formula; space group; functional; density-of-states mass of the electrons [mₑ]; electron mass in the lightest direction [mₑ]; electron mass in the heaviest direction [mₑ]; electrons' distance to the next band at their edge [eV]; density-of-states mass of the holes [mₑ]; hole mass in the lightest direction [mₑ]
Sr3Mg5BeN6; Cmc2_1, No. 36; r²SCAN+rVV10; 0.27; 0.23; 0.32; 1.34; 4.81; 2.40
CaZrGeO5; P-1, No. 2; r²SCAN; 0.57; 0.48; 0.79; 0.72; 11.31; 0.68
KMn2AuP2; I4mm, No. 107; r²SCAN+rVV10; 0.37; 0.26; 0.89; 1.27; 0.68; 0.34
Li3PbI5; Cm, No. 8; r²SCAN+rVV10; 2.96; 0.09; 37.92; 1.30; 1.09; 0.29
Li2ZnS2; P-4m2; r²SCAN+rVV10; 0.35; 0.36; 0.41; 0.14; 2.21; 0.78
SrCaPb2S4; P2_1/m, No. 11; r²SCAN; 1.07; 0.17; 5.63; 0.07; 1.22; 0.16
ZnBe2I4Br2; I-42d, No. 122; r²SCAN+rVV10; 0.73; 0.75; 0.92; 0.28; 7.98; 2.70
BaSr2SiO; Imma, No. 74; r²SCAN; 1.22; 0.48; 0.65; 0.00; 0.55; 0.18
Mn3GeTe4; R-3m, No. 166; r²SCAN+rVV10; 2.65; 0.71; 4.88; 0.08; 1.14; 0.36